HISS run on full-Heusler HfNi2Sn (space group Fm-3m) finished: D(E) averaged from about 0.4 eV below to about 0.4 eV above EF = 0.276 states/eV per atom
r²SCAN run on ZrNb5N6 (space group P-6m2), C substitutional on N (site 1 of 3), 1 of 24 replaced finished: D(E) averaged from about 0.4 eV below to about 0.4 eV above EF = 0.241 states/eV per atom
r²SCAN run on Ni3Ti-type TiPt3, Lu substitutional on Ti (site 2 of 2), 1 of 8 replaced finished: D(E) averaged from about 0.4 eV below to about 0.4 eV above EF = 0.439 states/eV per atom
OFR2 run on A15 V3Ir (space group Pm-3n), Sb substituting for V, 1 in 24 finished: D(E) averaged from about 0.4 eV below to about 0.4 eV above EF = 0.800 states/eV per atom
HSE run on Fe3Co (space group C2/m), Ni substituting for Fe (site 2 of 3), 1 in 24 finished: D(E) averaged from about 0.4 eV below to about 0.4 eV above EF = 0.298 states/eV per atom, spin polarization around the Fermi energy = -33.78 %, total magnetization of the cell = 79.49 μB, highest spin magnetic moment among all atomic sites = 3.047 μB
GGA-PBEsol run on MnRuFeGa (space group R3m) finished: D(E) averaged from about 0.4 eV below to about 0.4 eV above EF = 0.621 states/eV per atom, highest spin magnetic moment among all atomic sites = 2.402 μB
HSEsol run on NbIr (space group P4/mmm), Ni substitutional on Ir, 1 of 16 replaced finished: D(E) averaged from about 0.4 eV below to about 0.4 eV above EF = 0.613 states/eV per atom
GGA-PBEsol run on Ca6Ag16N (space group Im-3m), neutral Ag vacancy (6-fold site), 46-atom host supercell finished: D(E) averaged from about 0.4 eV below to about 0.4 eV above EF = 0.371 states/eV per atom
r²SCAN run on HfZr5NbN7 (space group R3m), neutral Hf-on-Zr antisite (site 1 of 5), 42-atom cell finished: D(E) averaged from about 0.4 eV below to about 0.4 eV above EF = 0.323 states/eV per atom
GGA-PBEsol run on TiPdCuIn (space group F-43m), neutral In-on-Cu antisite, 32-atom cell finished: D(E) averaged from about 0.4 eV below to about 0.4 eV above EF = 0.445 states/eV per atom
vdW-DF run on V3Al2C (space group P4_132), B substitutional on C, x_B = 25% finished: D(E) averaged from about 0.4 eV below to about 0.4 eV above EF = 0.536 states/eV per atom
WC run on LaPtGe3 (space group Fmm2) finished: D(E) averaged from about 0.4 eV below to about 0.4 eV above EF = 0.286 states/eV per atom
HSE run on La2Ni3ZnSi4 (space group C222), Co substituting for Ni (5-fold site), 1 in 9 finished: D(E) averaged from about 0.4 eV below to about 0.4 eV above EF = 0.326 states/eV per atom
PBEsol+SOC run on URhGa (space group P-62m), Pb substituting for Ga, 11.1% Pb finished: D(E) averaged from about 0.4 eV below to about 0.4 eV above EF = 1.709 states/eV per atom, total magnetization of the cell = 12.42 μB, highest spin magnetic moment among all atomic sites = 1.436 μB, maximum absolute local orbital moment = 1.517 μB
r²SCAN run on Sc3VRu4 (space group R-3m) finished: D(E) averaged from about 0.4 eV below to about 0.4 eV above EF = 0.587 states/eV per atom
r2SCAN-L run on Pd6SnTe2 (space group P31m) finished: D(E) averaged from about 0.4 eV below to about 0.4 eV above EF = 0.438 states/eV per atom